{"formula": "Sc4Au2CuGa", "sg": "R-3m, #166", "case": "(11-20) surface, 4.7-Å-thick slab", "xc": "r2SCAN meta-GGA", "WF [eV]": 3.75}
{"formula": "Hf4AlC2Se", "sg": "P-6m2", "case": "(11-20) surface, 6.6 Å film", "xc": "HISS", "WF [eV]": 3.47}
{"formula": "Pd2AuSn4", "sg": "R-3m, #166", "case": "(10-11) surface, 3.7-Å-thick slab", "xc": "optPBE-vdW", "WF [eV]": 4.42}
{"formula": "ScPdCu", "sg": "Cmcm, #63", "case": "(100) surface, 6.4-Å-thick slab", "xc": "r2SCAN meta-GGA", "WF [eV]": 4.11}